First-principles data

Within r2SCAN+D3(BJ), Ga2InTe2Se (Cm, No. 8) is found to have a cell volume per atom of 31 Å^3/atom.

Within rVV10, SnGa2GeSe2 (Cm, No. 8) is found to have a cell volume per atom of 28 Å^3/atom.

Within SCAN+rVV10, MoW2S5Se (Cm, No. 8) is found to have a cell volume per atom of 18 Å^3/atom.

Cd2Sn3O8 (C2/m) (at 3 GPa) was studied in DFT-HSE06, where its cell volume per atom equals 13 Å^3/atom.

Within LAK, AgRhMg4 (P4/mmm, No. 123) is found to have a cell volume per atom of 18 Å^3/atom.

Within SevenNet-l3i5+D3(BJ) (machine-learned potential), Mo2SSe2Te (Pm) (+2% biaxial strain in the (001) plane) is found to have a cell volume per atom of 21 Å^3/atom.

Zn2LaS3 (P-3m1) was studied in DFT-HSE06, where its cell volume per atom equals 19 Å^3/atom.

NbRb2SeBr3Cl2 (Fmm2, No. 42) was studied in DFT (LDA), where its cell volume per atom equals 28 Å^3/atom.